Computed values

Crystal & Symmetry & Case & Method & Remark & Principal ¹¹⁵In hyperfine value (smallest in size) [MHz] & Principal ¹¹⁵In hyperfine value (middle in size) [MHz] & Principal ¹¹⁵In hyperfine value (largest in size) [MHz] \\
\hline
bixbyite In2O3 & Ia-3, No. 206 & substitutional manganese impurity at the indium site, charge 0, spin 2, on the In site with 6 O at a mean 2.19 Å, about C2 symmetry, nucleus: In with 6 O at 2.13 to 2.28 Å, 3.77 Å from the atom with the most spin, mean of 2 alike & HSE06 hybrid DFT & the isotropic part lacks core polarization & 9.39 & 9.49 & 11.2 \\
InGaZnO4 (indium gallium zinc oxide) & P2/m, No. 10 & substitutional nitrogen impurity at the oxygen site paired with a substitutional nitrogen impurity at the oxygen site, Ga and Zn ordered in rows, charge +3, spin 1/2, on the O site with 2 Ga and 2 Zn at a mean 1.99 Å and the O site with 1 Ga and 3 In at a mean 2.15 Å, about Cs symmetry, nucleus: In with 6 O at 2.10 to 2.40 Å and 1 N at 2.35 Å, 2.35 Å from the atom with the most spin & HSE06 hybrid DFT & the isotropic part lacks core polarization & 93.6 & 96.2 & 152 \\